Simulation summary

InB5P6 (Amm2, #38) by optB86b-vdW (remark: doubtful: it includes the strain energy of another functional's geometry) → formation energy 0.3 eV/atom
ScAgO2 (I4_1/amd, #141) by PBEsol → formation energy -2.1 eV/atom
AgLuK2I6 (Fm-3m, #225) by PBE (remark: doubtful: it includes the strain energy of another functional's geometry) → formation energy -1.2 eV/atom
Ca2CdSnF8 (P4mm) by r²SCAN+rVV10 (remark: doubtful: it includes the strain energy of another functional's geometry) → formation energy -3.2 eV/atom
AlIn2NSb2 (P3m1, #156) by PBEsol → formation energy 0.1 eV/atom
Zr2ScNaO6 (I-42m, #121) by PBE → formation energy -3.0 eV/atom
CoRu (P3m1, #156) by PBEsol → formation energy 0.1 eV/atom
BiMnTe3 (C2/m, #12) by LDA → formation energy 0.0 eV/atom
SnZrS3Se (P3m1, #156) by vdW-DF2 (remark: doubtful: it includes the strain energy of another functional's geometry) → formation energy -1.0 eV/atom
RbKGe2O3 (R-3m, #166) by LDA → formation energy -1.7 eV/atom
WCaSr2O6 (P2_1/c, #14) by PBE (remark: doubtful: it includes the strain energy of another functional's geometry) → formation energy -2.8 eV/atom
Na4PtO4 (I4/m) by MACE-MPA-0 (machine-learned potential) → formation energy -1.3 eV/atom